Simulation summary

C2TaTi in R-3m, no. 166, in the unit cell of ZrTaC2 / GGA-PBE / mean distance to the nearest neighbour: 2.277 Å / mean distance from the Ti site to its 6 nearest neighbours: 2.293 Å
AlGaO3 in R3m, no. 160, in the unit cell of InAlO3 / GGA-PBE / mean distance to the nearest neighbour: 1.986 Å / mean distance from the Ga site to its 6 nearest neighbours: 2.149 Å
BRe3 in Cmcm, no. 63, ε = +2% along [100], all other strain components zero / GGA-PBE / mean distance to the nearest neighbour: 2.250 Å / shortest distance from B to its first shell of neighbours: 2.235 Å / longest distance from B to its first shell of neighbours: 2.265 Å
CGe3PbSi3 in R3m, no. 160, in the unit cell of SnSi3CGe3 / r2SCAN meta-GGA / mean distance to the nearest neighbour: 2.180 Å / mean distance from the Pb site to its 4 nearest neighbours: 2.526 Å
Ge2HfO8Si in Pmmm, no. 47, ε = +1.5% along [001], all other strain components zero / GGA-PBEsol / mean distance to the nearest neighbour: 1.883 Å / shortest distance from O to its first shell of neighbours: 1.836 Å / longest distance from O to its first shell of neighbours: 2.053 Å
Mo3Te8W in Imm2, no. 44, ε = +1.5% along [001], all other strain components zero / rVV10 / mean distance to the nearest neighbour: 2.768 Å / shortest distance from W to its first shell of neighbours: 2.771 Å / longest distance from W to its first shell of neighbours: 2.776 Å
CsCl-type AgMg, in the unit cell of AgCd / GGA-PBE / mean distance to the nearest neighbour: 2.938 Å / mean distance from the Mg site to its 8 nearest neighbours: 2.938 Å
Cu2CdSnO4 in P-3m1, +2.4% shear strain between [1-100] and [11-20] / GGA-PBEsol / mean distance to the nearest neighbour: 1.897 Å / shortest distance from O to its first shell of neighbours: 1.753 Å / longest distance from O to its first shell of neighbours: 1.850 Å
LiLa2ZnIn2 in P-6m2, on the lattice of LiGd2ZnIn2 / GGA-PBE / mean distance to the nearest neighbour: 2.948 Å / mean distance from the La site to its 14 nearest neighbours: 3.349 Å
Bi3N4, two-dimensional structure / DFT-LDA / mean distance to the nearest neighbour: 2.292 Å / height between the outermost atoms: 7.952 Å / lattice constant a: 3.485 Å / mean distance from the N site to its first shell of neighbours: 2.426 Å
Cl8Hf3Na2 in R3m, no. 160, (11-20) in-plane biaxial strain of +4.5%, no out-of-plane cell relaxation / r2SCAN meta-GGA / mean distance to the nearest neighbour: 2.636 Å / shortest distance from Cl to its first shell of neighbours: 2.530 Å / longest distance from Cl to its first shell of neighbours: 2.989 Å
In4O4TeSe in Cmmm, on the lattice of Bi4O4TeSe / r2SCAN meta-GGA / mean distance to the nearest neighbour: 2.476 Å / mean distance from the In site to its 4 nearest neighbours: 2.222 Å
wurtzite magnesium oxide / r2SCAN meta-GGA (remark: doubtful) / mean distance to the nearest neighbour: 1.968 Å / lattice constant c: 5.024 Å
Co2FeNi in P4/mmm, no. 123, (001) in-plane biaxial strain of +3.6%, no out-of-plane cell relaxation / GGA-PBEsol / mean distance to the nearest neighbour: 2.505 Å / shortest distance from Fe to its first shell of neighbours: 2.532 Å / longest distance from Fe to its first shell of neighbours: 2.538 Å
cubic zirconium nitride, ε = +3% along [111], all other strain components zero / GGA-PBEsol / mean distance to the nearest neighbour: 2.299 Å / shortest distance from N to its first shell of neighbours: 2.299 Å / longest distance from N to its first shell of neighbours: 2.299 Å
LaPdRuSn2 in I-4m2, no. 119, ε = +1.6% along [001], all other strain components zero / GGA-PBE / mean distance to the nearest neighbour: 2.816 Å / shortest distance from La to its first shell of neighbours: 3.485 Å / longest distance from La to its first shell of neighbours: 3.669 Å